Simulation summary

* tetragonal PdPt2Al2 [No. 127]: DFT-r2SCAN Bader volume averaged over Pd sites 17.5 Å3, Bader volume averaged over Pt sites 23.5 Å3, Bader volume averaged over Al sites 5.2 Å3
* SrCaPd5As2 [P4/mmm]: DFT-r2SCAN Bader volume averaged over Sr sites 18.2 Å3, Bader volume averaged over Ca sites 12.0 Å3, Bader volume averaged over Pd sites 20.0 Å3, Bader volume averaged over As sites 19.8 Å3